* dolomite-type CaSn(BO3)2: DFT-HSE06 calculated least direct gap 6.23 eV